At the DFT-HSE06 level, an In dopant on a Ga site adjacent to a Mn dopant on a Ga site in wurtzite gallium nitride (charge 0, spin 2, about Cs symmetry, nucleus: In with 4 N at 2.10 to 2.14 Å, part of the defect, 3.18 Å from the atom with the most spin) shows a C_Q(¹¹⁵In) of -51.9 MHz, an EFG asymmetry parameter η of 0.89, a N↑ − N↓ in the atom's Voronoi cell of 0.003 electrons, a spin-up minus spin-down s occupation in the atom's PAW sphere of 0.003 electrons and a PAW-sphere p spin population of the atom of 0.002 electrons.

According to PBEsol on HSE06 geometries, a N dopant on an O site adjacent to an In vacancy in bixbyite indium oxide (Ia-3) (charge +1, spin 1/2, on the In site with 6 O at a mean 2.19 Å, about C1 symmetry, nucleus: In with 5 O at 2.09 to 2.24 Å, 3.45 Å from the atom with the most spin) (remark: this charge is never the stable one) has a C_Q(¹¹⁵In) of -144 MHz and a N↑ − N↓ in the atom's Voronoi cell of 0.004 electrons.